Calculated properties

## 2H-AlN, H–C defect pair (H_i–C_N), charge +1, Cs symmetry, atom: the defect's H, with 1 C as neighbours
r²SCAN results
highest local vibrational mode (LVM) frequency with only this atom allowed to move: 2860 1/cm
Einstein wavenumber along the intermediate principal axis (all other atoms fixed): 846 1/cm
Einstein wavenumber along the softest principal axis (all other atoms fixed): 508 1/cm

## C in Fd-3m, N on C's site next to N on C's site, charge 0, D3d symmetry, atom: one of the defect's two N, with 3 C as neighbours
PBEsol at r2SCAN's lattice results
highest local vibrational mode (LVM) frequency with only this atom allowed to move: 1003 1/cm

## sinoite (Si2N2O), substitutional B on the Si site, charge +1, C1 symmetry, atom: the defect's B, with 1 O and 3 N as neighbours
r²SCAN results
highest local vibrational mode (LVM) frequency with only this atom allowed to move: 741 1/cm
Einstein wavenumber along the intermediate principal axis (all other atoms fixed): 629 1/cm
Einstein wavenumber along the softest principal axis (all other atoms fixed): 603 1/cm

## zinc-blende GaP in F-43m, #216, vacancy–N defect pair (V_P–N_P), charge -1, C1 symmetry, atom: the defect's N, with 4 Ga as neighbours
r²SCAN results
highest local vibrational mode (LVM) frequency with only this atom allowed to move: 485 1/cm
Einstein wavenumber along the intermediate principal axis (all other atoms fixed): 472 1/cm
Einstein wavenumber along the softest principal axis (all other atoms fixed): 423 1/cm

## BN in F-43m, #216, Mg–C defect pair (Mg_B–C_N), charge 0, C3v symmetry, atom: the defect's C, with 3 B and 1 Mg as neighbours
PBEsol at r2SCAN's lattice results
highest local vibrational mode (LVM) frequency with only this atom allowed to move: 930 1/cm

## 2H-WS2 in P63/mmc, N on S's site next to a vacancy of S, 2H polytype, at the measured lattice, charge +1, C3v symmetry, atom: the defect's N, with 3 W as neighbours
r²SCAN results
highest local vibrational mode (LVM) frequency with only this atom allowed to move: 732 1/cm
Einstein wavenumber along the intermediate principal axis (all other atoms fixed): 728 1/cm
Einstein wavenumber along the softest principal axis (all other atoms fixed): 454 1/cm

## 4H-SiC, vacancy–S defect pair (V_C–S_C), 4H polytype, charge 0, C1 symmetry, atom: the defect's S, with 4 Si as neighbours
r²SCAN results
remark: the structure may be metastable in r2SCAN
highest local vibrational mode (LVM) frequency with only this atom allowed to move: 421 1/cm
Einstein wavenumber along the intermediate principal axis (all other atoms fixed): 407 1/cm
Einstein wavenumber along the softest principal axis (all other atoms fixed): 319 1/cm

## wurtzite GaN in P63mc, #186, Sc–F defect pair (Sc_Ga–F_N), charge +2, Cs symmetry, atom: the defect's F, with 1 Sc and 3 Ga as neighbours
r²SCAN results
highest local vibrational mode (LVM) frequency with only this atom allowed to move: 366 1/cm
Einstein wavenumber along the intermediate principal axis (all other atoms fixed): 233 1/cm
Einstein wavenumber along the softest principal axis (all other atoms fixed): 219 1/cm

## sphalerite ZnTe, H interstitial, charge -1, C2v symmetry, atom: the defect's H, with 2 Zn as neighbours
r²SCAN results
highest local vibrational mode (LVM) frequency with only this atom allowed to move: 1372 1/cm
Einstein wavenumber along the intermediate principal axis (all other atoms fixed): 1117 1/cm
Einstein wavenumber along the softest principal axis (all other atoms fixed): 677 1/cm

## HfO2 in Pca21, #29, O–H defect pair (O_i–H_i), charge -3, C1 symmetry, atom: the defect's H, with 3 Hf and 3 O as neighbours
r²SCAN results
highest local vibrational mode (LVM) frequency with only this atom allowed to move: 1685 1/cm
Einstein wavenumber along the intermediate principal axis (all other atoms fixed): 1278 1/cm
Einstein wavenumber along the softest principal axis (all other atoms fixed): 957 1/cm

## bixbyite Sc2O3, N–Al defect pair (N_O–Al_Sc), charge 0, C1 symmetry, atom: the defect's N, with 1 Al, 3 Sc and 2 O as neighbours
HSE06 at r2SCAN's lattice results
highest local vibrational mode (LVM) frequency with only this atom allowed to move: 565 1/cm

## beta-Si3N4, Si–Mg defect pair (Si_N–Mg_Si), charge -1, C1 symmetry, atom: the defect's Mg, with 4 N as neighbours
r²SCAN results
remark: the structure may be metastable in r2SCAN
highest local vibrational mode (LVM) frequency with only this atom allowed to move: 501 1/cm
Einstein wavenumber along the intermediate principal axis (all other atoms fixed): 498 1/cm
Einstein wavenumber along the softest principal axis (all other atoms fixed): 248 1/cm

## α-Al2O3, Si–N defect pair (Si_Al–N_O), charge -2, C1 symmetry, atom: the defect's N, with 1 Si and 3 Al as neighbours
r²SCAN results
highest local vibrational mode (LVM) frequency with only this atom allowed to move: 867 1/cm
Einstein wavenumber along the intermediate principal axis (all other atoms fixed): 730 1/cm
Einstein wavenumber along the softest principal axis (all other atoms fixed): 567 1/cm

## monoclinic Ga2O3, substitutional Li on the Ga site, charge -2, at a 6-fold site of Ga, Cs symmetry, atom: the defect's Li, with 6 O as neighbours
RPBE at r2SCAN's lattice results
highest local vibrational mode (LVM) frequency with only this atom allowed to move: 450 1/cm

## ZrHfO4 in Pc, #7, vacancy–Si defect pair (V_O–Si_Hf), polar orthorhombic phase, Hf and Zr in alternate (001) planes, charge -1, at a 3-fold site of O, C1 symmetry, atom: the defect's Si, with 2 O as neighbours
HSE06 at r2SCAN's lattice results
highest local vibrational mode (LVM) frequency with only this atom allowed to move: 448 1/cm

## 2H-WSe2, substitutional Cl on the Se site, 2H polytype, at the measured lattice, charge +1, C3v symmetry, atom: the defect's Cl, with 3 W as neighbours
r²SCAN results
highest local vibrational mode (LVM) frequency with only this atom allowed to move: 283 1/cm
Einstein wavenumber along the intermediate principal axis (all other atoms fixed): 274 1/cm
Einstein wavenumber along the softest principal axis (all other atoms fixed): 270 1/cm